Simulation summary

[PBEsol+SOC] Ca2Au5Al2 intermetallic (P4/mmm) (remark: doubtful): density of states within about 0.2 eV of the Fermi energy = 0.405 states/eV per atom
[rev-vdW-DF2] NiGeS3 (P-31m) (remark: doubtful): density of states within about 0.2 eV of the Fermi energy = 0.670 states/eV per atom
[DFT-PBEsol] Co3PtCu intermetallic (R3m), P = 7.5 GPa: density of states within about 0.2 eV of the Fermi energy = 0.920 states/eV per atom, spin polarisation of the electronic states near the Fermi level = -65.43 %, largest local magnetic moment (spin contribution) = 1.713 μB
[DFT-r2SCAN] Sr3Zn2Sn2 intermetallic (Immm), +3% (001) biaxial strain: density of states within about 0.2 eV of the Fermi energy = 0.351 states/eV per atom, strain-induced change in total energy = 12.72 meV/atom, average in-plane stress (σ_xx + σ_yy)/2 (tensile > 0) = 2.253 GPa